According to DFT (r2SCAN), amorphous Ge0.22Sb0.2Te0.48Se0.1 (remark: a learned potential made the glass) has a static relative permittivity of 28.060.

According to DFT (r2SCAN), amorphous Zr0.39Te0.61O2 (remark: a learned potential made the glass) has a static relative permittivity of 17.557.

According to DFT (r2SCAN), amorphous Zr0.65Si0.19La0.11Hf0.05O1.945 (remark: a learned potential made the glass) has a static relative permittivity of 19.154.

At the DFT (r2SCAN) level, amorphous Si0.78P0.22O2.11 (remark: a learned potential made the glass) shows a static relative permittivity of 4.024.

At the DFT (r2SCAN) level, amorphous SiAlOxNy (Si:Al = 63:37, O:N = 81:19) (remark: a learned potential made the glass) shows a static relative permittivity of 6.103.

At the DFT (r2SCAN) level, amorphous Ge0.22Si0.14Te0.12Se0.52 (remark: a learned potential made the glass) shows a static relative permittivity of 9.706.

At the DFT (r2SCAN) level, amorphous In0.11Se0.89 (remark: a learned potential made the glass) shows a static relative permittivity of 11.267.

According to DFT (r2SCAN), amorphous Hf0.7Al0.3O1.85 (remark: a learned potential made the glass) has a static relative permittivity of 16.847.

At the DFT (r2SCAN) level, amorphous Ge0.39As0.24Se0.37 (remark: a learned potential made the glass) shows a static relative permittivity of 19.778.

According to DFT (r2SCAN), amorphous Si75Y17Al8 oxynitride with 52% N (remark: a learned potential made the glass) has a static relative permittivity of 8.837.

According to DFT (r2SCAN), amorphous Ta61Hf26Y13 oxide (remark: a learned potential made the glass) has a static relative permittivity of 16.614.

At the DFT (r2SCAN) level, amorphous SiAlYOxNy (Si:Al:Y = 75:13:12, O:N = 63:37) (remark: a learned potential made the glass) shows a static relative permittivity of 7.807.

According to DFT (r2SCAN), amorphous SiBOxNy (Si:B = 52:48, O:N = 63:37) (remark: a learned potential made the glass) has a static relative permittivity of 4.495.

At the DFT (r2SCAN) level, amorphous In0.11Ge0.17Te0.46Se0.26 (remark: a learned potential made the glass) shows a static relative permittivity of 21.864.

At the DFT (r2SCAN) level, amorphous Ta0.86Bi0.14O2.36 (remark: a learned potential made the glass) shows a static relative permittivity of 19.417.

According to DFT (r2SCAN), amorphous HfSiOxNy (Hf:Si = 72:28, O:N = 82:18) (remark: a learned potential made the glass) has a static relative permittivity of 15.067.